orthorhombic potassium lanthanum zirconium oxide (KLaZr2O6) (space group Pmm2) by DFT-PBEsol → formation energy from the elements -3.29 eV atom⁻¹
monoclinic Nb3Ru3SnGeSi2 (space group Pm) by PET-OMat-S (machine-learned potential) → formation energy from the elements -0.26 eV atom⁻¹
SrBiSe2F, sheet by DFT (LDA) (remark: doubtful: it includes the strain energy of another functional's geometry) → formation energy from the elements -1.79 eV atom⁻¹
hexagonal intermetallic TaWCo6 (space group P-6m2) by SCAN → formation energy from the elements -0.03 eV atom⁻¹
trigonal tin molybdenum selenide (SnMoSe4) (space group P-3m1) by PBE+D3(BJ) → formation energy from the elements -0.30 eV atom⁻¹
orthorhombic strontium tin titanium oxide (Sr2SnTiO6) (space group Pmm2) by LAK → formation energy from the elements -3.02 eV atom⁻¹
monoclinic Pd2Co2GeSi3 (space group Pm) by DFT-PBE → formation energy from the elements -0.47 eV atom⁻¹
cubic B4N3P (space group P-43m) by DFT-r2SCAN → formation energy from the elements -0.59 eV atom⁻¹